rev-vdW-DF2 gives the band of the antisymmetric Hf-O stretch of O bonded to three Hf (mixed with the skeletal bend at Hf bonded to six O; skeletal bend at Hf bonded to seven O; the higher in wavenumber of 2 such; one mode per cell) at the reacting site before the step O-H* + O-HfCl3* → (O)2HfCl2* + HCl (earlier: HfCl4 binds at O-H and loses Cl as HCl; one surface proton had also moved) on hydroxylated monoclinic HfO2(001), with 7.6 bridging OH per nm² (1.1 nm² cell) (remark: not checked against measurements) an integrated IR absorption intensity per cell, polarised along the surface normal of 68 km/mol.
r²SCAN+rVV10 predicts that the band of the bend of CH bonded to two C (mixed with the bend of CH bonded to two C and Ru; one mode per cell) at the reacting site before the step C5H5* + H* → CpH (earlier: CpH dissociates at a bond to H) on Ru(0001) with no preadsorbed species (A_cell = 1.0 nm²) (remark: not checked against measurements) has an integrated IR absorption intensity per cell, polarised along the surface normal of 0.3 km/mol.
PBEsol gives the band of the antisymmetric Hf-N stretch of N bonded to two C and Hf (mixed with the rock of CH3 bonded to N; one mode per cell) at the reacting site after the step N-H* + Hf(NMe2)4 → N-Hf(NMe2)3* + HNMe2 on β-Si3N4(0001) (NH2: 6.0 nm⁻², NH: 6.0 nm⁻²) (A_cell = 1.5 nm²) (remark: not checked against measurements; the product may have lower forms; less sure, as it couples to atoms that were held; rough, from few k-points) an I_IR per cell (in-plane, x + y) of 45 km/mol.
PBEsol predicts that the band of the O-H stretch of weakly hydrogen-bonded OH bonded to Al and Si (one mode per cell) at the reacting site before the step Al-O-H* + HfCl4 → Al-O-HfCl3* + HCl (earlier: AlMe3 monomer binds at O-H and loses Me as CH4, then H2O replaces the grafted group's Me with OH, releasing CH4 (twice)) on α-cristobalite SiO2(101) with 4.9 single silanols per nm² (1.6 nm² cell) (remark: not checked against measurements; rough, from few k-points) has an I_IR per cell (in-plane, x + y) of 850 km/mol.
r²SCAN+rVV10 gives the band of the scissor of SiH2 bonded to two Ge (one mode per cell) at the reacting site before the step SiH2* → SiH* + H* (bridging neighbouring atoms of two dimers in one row (Ge and Ge)) on otherwise clean Si(001)-2×1 (2.4 nm² cell) (remark: not checked against measurements) an integrated IR absorption intensity per cell, polarised along the surface normal of 51 km/mol.
PBEsol predicts that the band of the umbrella of CH3 bonded to Ga and Mo (one mode per cell) at the reacting site after the step GaMe3 → GaMe2* + Me* on bare Mo(110) (1.1 nm² cell) (remark: not checked against measurements; the product may have lower forms) has an integrated IR absorption intensity per cell, polarised along the surface normal of 0.3 km/mol.
PBEsol predicts that the band of the antisymmetric Ru-O stretch of O bonded to three Cu and Ru (mixed with the symmetric Cu-O stretch of O bonded to three Cu; antisymmetric Cu-O stretch of O bonded to three Cu and Ru; one mode per cell) at the reacting site after the step RuO4 → RuO3* + O* on bare Cu(111) (0.9 nm² cell) (remark: not checked against measurements; the product may have lower forms) has an integrated IR absorption intensity per cell, polarised along the surface normal of 0.1 km/mol.
r²SCAN+rVV10 predicts that the band of the N-C stretch of CH2 bonded to C and N (mixed with the N-C stretch of CH3 bonded to N; 2 modes per cell) at the reacting site after the step N-H* + Hf(NEtMe)4 → N-Hf(NEtMe)3* + HNEtMe on AlN(10-10), with one NH2 on each top Al and one H on each top N (0.9 nm² cell) (remark: not checked against measurements; noisy force constants; the product may have lower forms) has an integrated IR absorption intensity per cell, polarised along the surface normal of 18 km/mol.